Calculated properties

When a hexagonal Tc₂Mo₂C₃(20-27) slab (P6₃/mmc) is calculated with PBEsol, the work function is 4.5 eV.
When a tetragonal WNb₄SiB₂(102) slab (I4/mcm) is calculated with r2SCAN, the work function is 4.1 eV.
We ran r2SCAN on the (010) surface of MoRe2B (Cmcm) and found that its work function is 5.0 eV.
We ran r2SCAN on an orthorhombic ZrSc₂Ge₃(230) slab (Pnma) and found that its work function is 4.2 eV.
When a rhombohedral AlOsRu₆Ti₆(3-1-21) slab (R-3) is calculated with r2SCAN, the work function is 4.0 eV.
When a hexagonal Mo₂GeC(10-12) slab (P6₃/mmc) is calculated with r2SCAN, the work function is 4.1 eV.
When a monoclinic Mg₃Sc₄Si₂(10-1) slab (P2/m) is calculated with r2SCAN, the work function is 3.5 eV.
We ran r2SCAN on a trigonal Al₂MgGe₂(0001) slab (P-3m1) and found that its work function is 2.8 eV.
When a tetragonal Ir₈Ta₂Si(112) slab (P4/mmm) is calculated with r2SCAN, the work function is 5.2 eV.
When a trigonal CuPdBa₆(10-10) slab (P-31c) is calculated with r2SCAN, the work function is 2.3 eV.
We ran r2SCAN on a rhombohedral Ta₂CaN₂(01-12) slab (R-3m) and found that its work function is 1.9 eV.
We ran PBEsol on a tetragonal BiZrTh(107) slab (I4/mmm) and found that its work function is 3.4 eV.
When a monoclinic Ta₂HfC₃(10-1) slab (C2/m) is calculated with r2SCAN, the work function is 3.3 eV.
When a cubic Al₂NiLi(110) slab (Fm-3m) (without spin polarization) is calculated with r2SCAN, the work function is 3.6 eV.
We ran r2SCAN on a hexagonal TaN(20-21) slab (P6₃/mmc) and found that its work function is 4.0 eV. Experimentally, TaN (phase not stated) has a work function of 4.3 eV (film, approximate, gate metal).
We ran r2SCAN on the (111) surface of Y2RuIr (P4/mmm) and found that its work function is 3.5 eV.
We ran r2SCAN on an orthorhombic Tc₂Mo₂Ti₃(170) slab (Cmcm) and found that its work function is 4.0 eV.
We ran r2SCAN on an orthorhombic NiCu₂Si(101) slab (Cmce) (without spin polarization) and found that its work function is 4.8 eV.
We ran r2SCAN on a monoclinic AlGa₄BeIr₆(221) slab (C2/m) and found that its work function is 5.1 eV.
When a cubic PdY(100) slab (P2₁3) is calculated with r2SCAN, the work function is 3.3 eV.
We ran r2SCAN on a tetragonal IrRuCsAs₂(001) slab (I-4m2) and found that its work function is 0.8 eV.
When a cubic Rh₃MgB(210) slab (Pm-3m) is calculated with r²SCAN+rVV10, the work function is 4.5 eV.
We ran r2SCAN on the (0001) surface of Na6Zr14N21 (P-3) and found that its work function is 1.9 eV.
We ran r2SCAN on a tetragonal AlGaZrSi(112) slab (I-4m2) and found that its work function is 4.3 eV.
We ran r2SCAN on the (110) surface of CrTi2N3 (P4/nmm) and found that its work function is 3.3 eV.
We ran r2SCAN on a D023-Ga₃Zr(114) slab and found that its work function is 4.2 eV.
We ran r2SCAN on the (110) surface of CaNiGe3 (Pm-3n) (no spin) and found that its work function is 3.5 eV.
When a monoclinic Co₂SiP(011) slab (P2₁/m) (without spin polarization) is calculated with r2SCAN, the work function is 5.0 eV.
When the (100) surface of Mo2Te3 (C2/m) is calculated with rev-vdW-DF2, the work function is 4.4 eV.
We ran r2SCAN on the (11-20) surface of Nb2Co3Al (P63/mmc) and found that its work function is 4.2 eV.
When the (110) surface of Sc2SiAs (I41/amd) is calculated with r2SCAN, the work function is 4.0 eV.
When the (113) surface of Pt3AuSi (P4/nmm) is calculated with r2SCAN, the work function is 5.4 eV.